An O atom (bonded to 1 In, 1 Ga and 1 Zn; 2.62 Å from the defect) at an O vacancy (charge +2; the missing O was bonded to 3 In; nearest metals In at 2.3 Å, In at 2.6 Å, In at 2.7 Å, Ga at 2.8 Å and Ga at 3.1 Å) in InGaZnO4 (amorphous, quench rate = 3 K/ps) was studied in r2SCAN (remark: not checked against measurements; a learned potential made the glass; without the cell's charged background, about 0.2 eV higher per unit of positive charge; with the core hole its sign may differ), where its initial-state contribution to the O 1s binding energy shift from the average over O atoms in the defect-free film equals 0.21 eV and its defect-induced initial-state shift in the O 1s binding energy of the same atom equals 0.27 eV.

An O atom (bonded to 1 In, 1 Ga and 2 Zn; 2.81 Å from the defect) at interstitial H (charge -1; as a hydroxyl; nearest metals In at 2.6 Å, Zn at 2.6 Å, In at 2.6 Å, In at 2.6 Å and Zn at 2.7 Å) in amorphous mixed oxide of indium, gallium and zinc in the atomic proportions 2:1:1 was studied in r2SCAN (remark: not checked against measurements; a learned potential made the glass; it may ionize in a larger cell; metals trap two of the electrons, and in HSE06 such forms are almost never as stable as charge +1; without the cell's charged background, about 0.2 eV higher per unit of positive charge; with the core hole its sign may differ), where its initial-state contribution to the O 1s binding energy shift from the average over O atoms in the defect-free film equals 0.40 eV and its defect-induced initial-state shift in the O 1s binding energy of the same atom equals 0.05 eV.

Within r2SCAN, an O atom (bonded to 1 In and 3 Zn; to 2 In and 2 Zn without the defect; 3.09 Å from the defect) at interstitial H (charge -1; as a hydroxyl; nearest metals Zn at 2.3 Å, Zn at 2.3 Å, Zn at 2.4 Å, Zn at 2.5 Å and Zn at 2.7 Å) in amorphous InZnO_x (In/Zn = 1/3) (remark: not checked against measurements; a learned potential made the glass; it may ionize in a larger cell; metals trap two of the electrons, and in HSE06 such forms are almost never as stable as charge +1; includes a lasting rearrangement of the glass; without the cell's charged background, about 0.2 eV higher per unit of positive charge; with the core hole its sign may differ) is found to have an initial-state contribution to the O 1s binding energy shift from the average over O atoms in the defect-free film of -0.59 eV and a defect-induced initial-state shift in the O 1s binding energy of the same atom of -0.49 eV.

An O atom (bonded to 1 In and 2 Zn; to 1 In and 3 Zn without the defect; 1.72 Å from the defect) at interstitial H (charge -1; as a hydroxyl; nearest metals Zn at 2.4 Å, Zn at 2.4 Å, Zn at 2.5 Å, In at 2.8 Å and In at 2.9 Å) in amorphous mixed oxide of indium, gallium and zinc in the atomic proportions 3:1:2 was studied in r2SCAN (remark: not checked against measurements; a learned potential made the glass; metals trap two of the electrons, and in HSE06 such forms are almost never as stable as charge +1; without the cell's charged background, about 0.2 eV higher per unit of positive charge; with the core hole its sign may differ), where its initial-state contribution to the O 1s binding energy shift from the average over O atoms in the defect-free film equals -0.38 eV and its defect-induced initial-state shift in the O 1s binding energy of the same atom equals -0.53 eV.

An O atom (neighbours Zn at 1.89 Å (which has 4 O), In at 2.07 Å (4 O), In at 2.15 Å (6 O); 2.56 Å from the defect) at interstitial H (charge -1; as H on metal; nearest metals In at 1.8 Å, In at 2.0 Å, Ga at 2.8 Å, Zn at 3.3 Å and Zn at 3.4 Å) in amorphous In-Ga-Zn oxide (In:Ga:Zn = 4:2:3) was studied in r2SCAN (remark: not checked against measurements; a learned potential made the glass; usually not the lowest form at this charge; includes a lasting rearrangement of the glass; without the cell's charged background, about 0.2 eV higher per unit of positive charge; with the core hole its sign may differ), where its initial-state contribution to the O 1s binding energy shift from the average over O atoms in the defect-free film equals -0.26 eV and its defect-induced initial-state shift in the O 1s binding energy of the same atom equals -0.59 eV.

An O atom (bonded to 3 Ga; 2.70 Å from the defect) at an O vacancy holding two H (charge 0; as two H on metals; the missing O was bonded to 4 Ga; nearest metals Ga at 1.8 Å, Ga at 2.1 Å, Ga at 2.2 Å, Ga at 2.3 Å and Ga at 3.2 Å) in amorphous Ga2O3 (a-Ga2O3) was studied in r2SCAN (remark: not checked against measurements; a learned potential made the glass; with the core hole its sign may differ), where its initial-state contribution to the O 1s binding energy shift from the average over O atoms in the defect-free film equals 0.22 eV and its defect-induced initial-state shift in the O 1s binding energy of the same atom equals -0.20 eV.

Within r2SCAN, an O atom (bonded to 1 In, 1 Ga and 1 Zn; 3.27 Å from the defect) at an O vacancy holding one H (charge -1; as H on metal; the missing O was bonded to 2 In and 2 Zn; nearest metals Zn at 2.0 Å, Zn at 2.1 Å, In at 2.1 Å, In at 2.3 Å and In at 3.7 Å) in amorphous mixed oxide of indium, gallium and zinc in the atomic proportions 5:1:6 (remark: not checked against measurements; a learned potential made the glass; metals trap two of the electrons, and in HSE06 such forms are almost never as stable as charge +1; includes a lasting rearrangement of the glass; without the cell's charged background, about 0.2 eV higher per unit of positive charge; with the core hole its sign may differ) is found to have an initial-state contribution to the O 1s binding energy shift from the average over O atoms in the defect-free film of -0.46 eV and a defect-induced initial-state shift in the O 1s binding energy of the same atom of 0.10 eV.